{"compound": "AlN", "system": "Al vacancy neighboring a Zn-for-Al substitution, net magnetization 2 μB (q = -2), 1 μB (q = -3), metastable geometry for q = -3", "method": "r²SCAN", "remark": "the pair isn't bound at some charges; such barriers missed their lab check, and real ones can be far lower", "non-radiative electron-capture barrier by Marcus theory, starting from charge state -2 [eV]": 1.49, "Marcus barrier for hole capture in charge state -3 [eV]": 1.52}
{"compound": "4H-SiC", "space_group": "P63mc", "system": "F on C's site next to Sc on Si's site, 4H polytype, charge -1, spin 1/2, on the hexagonal site of Si and the quasi-cubic site of C, about Cs symmetry, nucleus: Si with 4 C at 1.84 to 1.89 Å, 5.16 Å from the atom with the most spin, mean of 2 alike", "method": "HSE", "remark": "the isotropic part lacks core polarization", "eigenvalue of A(²⁹Si) closest to zero [MHz]": -7.84, "²⁹Si principal hyperfine coupling constant (intermediate in magnitude) [MHz]": -8.01, "silicon-29 hyperfine interaction along the principal axis of strongest coupling [MHz]": -10.9}
{"compound": "ferroelectric orthorhombic HfO₂", "system": "H interstitial neighboring a C-for-O substitution, C1-symmetric defect at the 3-fold O site, q = +3", "method": "r²SCAN", "H-C bond distance at the defect site [Å]": 1.094, "total spin moment m_spin [μB]": 0}
{"compound": "In-Zn-O in the amorphous phase (In:Zn at. ratio 1:2)", "system": "In atom (bonded to 5 O at 2.10 to 2.26 Å), quenched structure 6, no defects", "method": "r2SCAN with semicore states", "remark": "such values missed their lab check, which had only other elements; a learned potential made the glass", "¹¹⁵In nuclear quadrupole coupling constant (C_Q) [MHz]": -201}
{"compound": "amorphous InGaZnO_x (In/Ga/Zn molar ratio 3/2/1)", "system": "In atom (bonded to 5 O at 2.07 to 2.30 Å) (the 3rd highest in coupling of 3 such), quenched structure 3, no defects", "method": "r2SCAN with semicore states", "remark": "such values missed their lab check, which had only other elements; a learned potential made the glass", "¹¹⁵In nuclear quadrupole coupling constant (C_Q) [MHz]": -297}
{"compound": "gas-phase ligand exchange TaH3Cp2 + AlH3 → TaH4Cp + AlH2Cp", "method": "ωB97X-D3(BJ)", "Ta–C bond distance (reacting bond, first reactant) [Å]": 2.38, "Mayer bond order of the reacting Ta-C bond in the first reactant": 2.00, "first reactant's Hirshfeld charge on tantalum [e]": 0.25, "separation between the Al and H atoms of the second reactant's reacting bond [Å]": 1.59, "MBO(Al–H) for the reacting bond in the second reactant": 0.95, "Al Hirshfeld charge (reactant 2) [e]": 0.49}
{"compound": "cubic WN", "space_group": "Pm-3m", "system": "Be-for-W substitution", "method": "optB86b-vdW on r2SCAN geometries", "remark": "not checked against measurements", "Be impurity formation energy, referenced to bulk Be and bulk W [eV]": 1.96}
{"compound": "In-Zn-O in the amorphous phase (In:Zn at. ratio 2:1)", "system": "In atom (bonded to 6 O; 2.99 Å from the defect) at interstitial H (charge +1; as a hydroxyl; nearest metals In at 2.6 Å, In at 2.7 Å, In at 2.8 Å, In at 2.9 Å and In at 3.0 Å)", "method": "LAK on r2SCAN geometries", "remark": "such values missed their lab check, which had only other elements; a learned potential made the glass", "¹¹⁵In nuclear quadrupole coupling constant (C_Q) [MHz]": 196}